Simulation summary

r²SCAN+rVV10+SOC gives S substituting for As in La2PdZnAs2O2 [P-4m2] (1 in 8) a D(E) averaged from about 0.4 eV below to about 0.4 eV above EF of 0.297 states/eV per atom.